Computed values

BaGa2Ge2O8 in P21/c by r2SCAN => nearest neighbours (Ge–O) 1.73 Å, nearest neighbours (Ga–O) 1.81 Å, nearest neighbours (Ba–O) 2.73 Å
rhombohedral Sc3Ti5N8 in R-3m, No. 166 by r2SCAN => nearest neighbours (Ti–N) 2.12 Å, nearest neighbours (Sc–N) 2.20 Å
tetragonal Nb5Se2 in I4/mmm, No. 139 by r2SCAN+rVV10 => nearest neighbours (Nb–Se) 2.65 Å, nearest neighbours (Nb–Nb) 2.87 Å
MnTi4(PO4)6 in R-3 by r2SCAN+U => nearest neighbours (P–O) 1.51 Å, nearest neighbours (Ti–O) 1.87 Å, nearest neighbours (Mn–O) 2.24 Å